First-principles data

We ran r2SCAN on type-A CoSi2 contact on Si(111), CoSi2(111)∥Si(111), with S dopant atoms on interfacial Si sites (1.95×10¹⁴ per cm²) (remark: a nearly equal site gives another shift; the contact is strongly strained; a lone dopant may differ; an idealized interface; this method failed its lab check) and found that its segregation energy (from the interior of CoSi2) is -0.26 eV. When Ba (110) on a fluorite-structured CaF2 (111) substrate is calculated with r2SCAN+rVV10 (remark: this method failed a lab check: a work of adhesion's change between two substrates), the work of separation is 0.30 J/m², the work of adhesion (at most twice the metal's surface energy) is 0.30 J/m² and the contact angle is 104 degrees. We ran r2SCAN+rVV10 with HSE06 band edges on Pmn21 Te2SO7(010) on I4/mcm BaTe2(100) and found that its valence offset (film less substrate) is -2.32 eV and its conduction offset (film less substrate) is 1.43 eV. We ran r2SCAN+rVV10 on rhombohedral B6P (0001) grown on rhombohedral Ca2Pt3O8 (0001) and found that its work of separation is 3.97 J/m² and its shortest distance across is 1.39 Å.